Calculated properties

| compound | space group | theory | magnetic moment per atom [Bohr magnetons per atom] |
|---|---|---|---|
| LiAuSn | Pnma | DFT-r2SCAN | 0.00 |